## Al6Cu5Ni (space group Cmmm), neutral vacant aluminum site (next to 6 Al, 6 Cu and 2 Ni), 36-site supercell
DFT (r2SCAN) results
remark: doubtful: a label or description may not fit the structure that was computed
mean outward shift of the defect site's first shell of neighbours: -0.041 Å